Crystal & Space group & Method & ω$_{max}$(Γ) without LO-TO splitting [cm⁻¹] & Lowest optic-mode frequency ω$_{opt}$,min [cm⁻¹] & La vibrational wavenumber (in phase with its own images) [cm⁻¹] \\
\hline
LaIr3Si2 & P6/mmm & r2SCAN meta-GGA & 427 & 70 & 105 \\